| Formula | Space group | Case | Theory | Remark | Substitutional energy [eV] |
|---|---|---|---|---|---|
| Ti5GeSi2 | #69 | Sn-on-Si substitution (SnSi), 1/8 substitution | r²SCAN-L | doubtful: it includes the strain energy of another functional's geometry | 1.9 |